Calculated properties

formula  symmetry  case  method  remark  result
4H-SiC  -  pair made of Cl replacing C and N replacing C, 4H polytype, charge +1, spin 1/2, on the hexagonal site of C and the hexagonal site of C, about C1 symmetry, nucleus: Si with 4 C at 1.88 to 1.90 Å and 1 Si at 2.64 Å, 2.64 Å from the atom with the most spin  DD-PBE0 on HSE06 geometries  the isotropic part lacks core polarization  ²⁹Si isotropic hyperfine coupling constant -22.4 MHz; A_dip(²⁹Si) (A∥ = A_iso + 2A_dip) -1.49 MHz
elementary reaction ZrF4(ads) + AlI2(ads) → AlFI2(ads) + ZrF3(ads) on the Al-terminated (110) surface of ZrAl3 (D0_23)  -  -  RPBE//rev-vdW-DF2  -  barrier height from the separately adsorbed reactants 0.63 eV
W  Im-3m  ordered alloy with Pb on 1 of 16 W sites, neutral W15Pb cell of symmetry Pm-3m, in tension along [100], other stresses relaxed  r2SCAN meta-GGA  -  ΔV/V0 at 1% tensile strain 0.4 %; ΔV/V0 at 2.5% tensile strain 1.0 %; ΔV/V0 at 5% tensile strain 1.9 %; ΔV/V0 at 7.5% tensile strain 2.6 %; ΔV/V0 at 10% tensile strain 3.2 %; ΔV/V0 at 12.5% tensile strain 3.6 %
CHCHCCHCHC/Rh(100) adsorption system  -  -  RPBE//rev-vdW-DF2  the same calculation in rev-vdW-DF2 missed its lab check  ΔEf [CH4(g)/H2(g) reference] 7.33 eV
β-Si3N4(0001) covered with NH2 (6.0 nm⁻²) and NH (6.0 nm⁻²)  -  band of the symmetric Mo-F stretch of F bonded to Mo (mixed with the motion of the slab's own bonds; one mode per cell) at the reacting site after the step N-H* + MoF6 → N-MoF5* + HF, 1.5 nm² supercell  r2SCAN+rVV10  not checked against measurements; other bonds also changed, which the equation doesn't show; the product may have lower forms; less sure, as it couples to atoms that were held  IR intensity per cell with the field normal to the surface 35 km/mol
IrSi  Pnma  vacancy-assisted Co migration, Si-site species + V_Si pair, cell setting with b < a < c  r2SCAN meta-GGA  not checked against measurements; an upper bound; activation energies built on it missed their lab check  migration energy along [010] 0.82 eV; Em (3D), upper bound 1.68 eV; E_saddle,max (solute hops) − E_min (solute–vacancy pair) 0.38 eV
wurtzite InN  -  C replacing In, orientationally averaged, 1×10²⁰ cm⁻³ defects in the +1 charge state, C displaced from the lattice site on relaxation, without phonon–carrier scattering  PBEsol (partly with r2SCAN force constants) + T-matrix and Boltzmann transport  the same calculation in r2SCAN missed its lab check on dopants that give free carriers; from a small supercell, whose images affect the defect strongly; the host's gap nearly or wholly closes in this functional  phonon thermal conductivity at room temperature with the defect's mass mismatch but unchanged force constants 66.1 W/mK
amorphous InGaZnO4 (a-InGaZnO4)  -  O atom (bonded to 2 In, 1 Ga and 1 Zn; 3.19 Å from the defect) at an O vacancy with one H 3.5 Å away (charge -1; as H on metal; the missing O was bonded to 3 In and 1 Zn; the metals nearest to the vacant site are Zn at 1.5 Å, Zn at 1.7 Å, Zn at 1.8 Å, Zn at 2.4 Å and Zn at 3.2 Å)  r2SCAN meta-GGA  such values missed their lab check; a learned potential made the glass; metals trap two of the electrons, and in HSE06 such forms are almost never as stable as charge +1; includes a lasting rearrangement of the glass  C_Q(¹⁷O) -2.94 MHz; electric-field-gradient (EFG) asymmetry η 0.53
amorphous Al2O3 between TaN(001) electrodes  -  model's 5 Al atoms bonded to four O and one N in the amorphous Al2O3 in a stack  PBEsol on r2SCAN geometries  atoms' shifts narrowly missed their lab check; one small model of the interface; the stack has a lower, rebuilt form; the shift's zero is unsure by a few tenths of an eV; the frozen core made Al's shifts 12% off in test molecules  avg. initial-state Al 2p BE shift vs. the mean BE in a-Al2O3, 3–5.5 Å from the metal 0.05 eV; lower end of the range of initial-state Al 2p XPS shifts relative to the mean line 3 to 5.5 Å away from the metal in amorphous Al2O3 -0.28 eV; maximum initial-state Al 2p core-level shift relative to the mean line in amorphous Al2O3 3 to 5.5 Å from the metal 0.42 eV
[WO2(C2H3O2)2(OH)(H2O)]⁻ dissolved in water  -  distorted octahedral, singlet, ligand bound by 2 carboxyl O; ligand, in any protonation state: acetate  B3LYP-D4/C-PCM with no outer waters  -  O–H distance for the bond involving the most positive hydrogen atom 0.971 Å; vibrational zero-point energy 381.2 kJ/mol; coordination number of W 6
bare Ir(111)  -  band of the antisymmetric C-H stretch of CH2 bonded to C and Ir (one mode per cell) at the reacting site after the step Pt(MeCp)Me3 → C9H15Pt* + H* (Pt(MeCp)Me3 dissociates at a C-H bond of the ring's methyl), 1.0 nm² cell  r2SCAN+rVV10  not checked against measurements; the product may have lower forms  IR intensity per cell with the field normal to the surface 0.1 km/mol
atomic F adsorbed on Al/Rh-terminated RhAl(110) precovered with 7.9 C per nm²  -  1.01 nm² cell  rev-vdW-DF2  the surface itself rearranges; the layer rearranges into a higher form than its reference, and a lower one may exist; an adsorbed state may be short-lived; the layer has a lower arrangement that the search missed; may include a further rebuilding of the surface; the layer is metastable  shortest F-Al distance (adsorbate F, surface Al) 1.66 Å
gaseous RuCpH  -  name: (cyclopentadienyl)hydridoruthenium  binary-encounter-Bethe (BEB) theory on G0W0 levels//ωB97X-D3(BJ)  not checked against measurements  total ionisation cross section σ_ion for 50 eV electrons 19.3 Å²; total ionisation cross section σ_ion for 70 eV electrons 20.0 Å²; total ionisation cross section σ_ion for 100 eV electrons 19.3 Å²; total ionisation cross section σ_ion for 200 eV electrons 15.2 Å²; total ionisation cross section σ_ion for 500 eV electrons 8.91 Å²; total ionisation cross section σ_ion for 1000 eV electrons 5.40 Å²
Pca2₁ ZrO2 with an uncompensated oxygen-vacancy concentration of 3.12% of the O sublattice  -  coherent with the polar phase's (001) plane at 0% biaxial strain, in its own energetically preferred orientation, Zr32O62 simulation cell  r2SCAN meta-GGA  not checked against measurements  theoretical E_gap (counting any defect levels) 1.58 eV
bare m-ZrO2(001) surface  -  ordered monolayer of the sulfonic acid C6H6O3S (R-SO3H → RSO3* + H*, R = phenyl, H* on a surface anion), 3.73 × 10¹⁴ molecules/cm², 1 per cell  optB88-vdW on rev-vdW-DF2 geometries  this kind of calculation missed its lab check; such changes were mostly too negative; the surface may rebuild to a lower form; includes a rearrangement of the surface  coating-induced work function change Δφ from the vacuum level shift under flat-band conditions -2.07 eV
near-interface Hf-O bond (regular, non-defective) in the HfO2/Ge(001) stack  -  1.8 Å into the amorphous HfO2 from interface 1, the upper (001) face of Ge against HfO2, total charge 0, reaction: among the atoms of Hf-O + HF, a step that breaks O-Hf, O-Hf, O-Hf, O-Hf, Hf-O and O-H and forms O-Hf and O-H  RPBE + transition-state theory with a kT/h prefactor  one path at one site in one model; a more direct path may be much lower; not checked against measurements  log10 kf (kf in s⁻¹, ZPE-corrected) at 125 °C -9.9; log10 kf (kf in s⁻¹, ZPE-corrected) at 400 °C -0.3; log10(k_rev/s⁻¹) with zero-point energy correction at 125 °C -15.0; log10(k_rev/s⁻¹) with zero-point energy correction at 400 °C -3.4
diamond (C)  -  pair made of O on a lattice site and S on a lattice site, lowest-energy structure taken separately for each charge  DD-r2SCAN  -  lowest principal value of the force dipole tensor at defect charge q = +2, Fermi level at the top of the valence band (positive when it dilates the crystal) 20.1 eV; intermediate principal value of the elastic dipole tensor (positive = expansive) for charge state +2, Fermi level at the VBM 20.1 eV; highest elastic dipole principal value for the defect with charge +2, Fermi level at the top of the valence band (expansion positive) 49.5 eV
chlorine-on-oxygen substitutional defect in amorphous indium-gallium-zinc oxide (In:Ga:Zn molar ratio of 2:1:1)  -  -  HSE06 (relaxed in HSE06)  a learned potential made the glass; not checked against measurements; the sites that gave a value needn't be typical  standard deviation over sites of the Fermi level, counted upwards from the conduction band minimum, at which the ion takes two electrons and parts into a neutral O vacancy and a distant ion (charge +1) 0.27 eV
free-standing HfO2 slab (parent phase: polar orthorhombic Pca21, orientation: (101), cation layers: 8)  -  polar axis along c, 3 HF adsorbed on each surface per 36 Å² cell  LDA on r2SCAN+rVV10 geometries  not checked against measurements; includes the effect of the field from its faces' net charge; the bare film is only metastable; it may have no barrier to the lower form; only metastable  ΔE per adsorbed HF with respect to the clean film (negative when adsorption is favored) -2.222 eV
amorphous Ga-Zn-O with Ga:Zn = 1:2  -  O atom (bonded to 1 Ga and 3 Zn; 2.85 Å from the defect) at an O vacancy holding one H (charge +1; as H on metal; the missing O was bonded to 1 Ga and 3 Zn; nearest metals Ga at 1.8 Å, Zn at 2.0 Å, Zn at 2.3 Å, Zn at 3.1 Å and Ga at 3.4 Å)  r2SCAN meta-GGA  such values missed their lab check; a learned potential made the glass; includes a lasting rearrangement of the glass; the sign means little, as η is near 1  C_Q(¹⁷O) -3.06 MHz; electric-field-gradient (EFG) asymmetry η 0.97
initial intermediate of In-Sb bond oxidation by Br2 in the InSb cluster In(OH)2(H2O)-SbH2 in water  -  3 further explicit waters, etchant at 1 mol/L, multistep oxidation; at this point: with the bond whole and no new group other than water on the metal after the oxidant has split  ωB97M-V/SMD//B3LYP-D4  -  WBI of the In–Sb bond to the leaving group 0.34; partial charge on the central In from IAO population analysis 1.51 e; leaving Sb atom charge (IAO) 0.74 e
amorphous Ga2O3  -  O atom (bonded to 4 Ga; 2.72 Å from the defect) at interstitial H (charge -1; as H on metal; nearest metals Ga at 1.6 Å, Ga at 2.0 Å, Ga at 2.7 Å, Ga at 2.9 Å and Ga at 2.9 Å)  HSE06 on r2SCAN geometries  such values missed their lab check; a learned potential made the glass; usually not the lowest form at this charge  C_Q(¹⁷O) 2.97 MHz
Ge(111), with one Br on each top Ge atom  -  etch step (*Ge)3GeBr + HF(g) → (*Ge)2GeBrF + *GeH (HF breaking the Ge-Ge back bond), 1.25 nm² cell  transition-state theory on HSE06-D3(BJ)//r2SCAN+rVV10  r2SCAN+rVV10 missed its lab check on barriers; a higher saddle may lie on the way; other bonds change too  log10 of the reaction rate per free site in s⁻¹ from the gas phase at 1 Torr and 25 °C -42.9; log10 of the reaction rate per free site in s⁻¹ from the gas phase at 1 Torr and 250 °C -23.1; log10 of the reaction rate per free site in s⁻¹ from the gas phase at 1 Torr and 600 °C -12.4; log₁₀[k(25 °C)/s⁻¹] for reaction from the adsorbed complex -37.0; log₁₀[k(250 °C)/s⁻¹] for reaction from the adsorbed complex -16.2
ZnSe  F-43m  nitrogen on the selenium sublattice at the Se-core 30° Shockley partial dislocation, Burgers vector 1/6⟨112⟩ on the (111) glide plane, line ∥ ⟨110⟩, lowest core energy found, defect spacing 16.0 Å along the line  HSE06 on r2SCAN geometries  the same calculation in r2SCAN missed its lab check in Si; includes the potential of a charged line, which depends on the cell  defect–dislocation interaction energy, attraction counted as positive, Fermi energy 1.03 eV above the valence band edge 0.58 eV; defect–dislocation interaction energy, attraction counted as positive, Fermi energy 2.31 eV above the valence band edge -0.22 eV